Calculated properties

Crystal & Space group & System & Theory & Remark & EA [eV] \\
\hline
HfZrS$_{6}$ & - & nanosheet & hybrid DFT (HSE06) & doubtful & 4.61 \\
In$_{3}$P$_{2}$As & Pmn2$_{1}$ & (100) slab, 6.3 Å thin film & TASK & - & 3.92 \\
Mn$_{2}$Sn$_{3}$O$_{8}$ & C2/m & (110) slab, 10.5 Å thin film & DFT (r2SCAN) & - & 5.01 \\
ZrSnS$_{4}$ & - & neutral vacant Zr site in a sheet, periodic cell with 36 atoms & r2SCAN+D3(BJ)-ATM & doubtful & 5.08 \\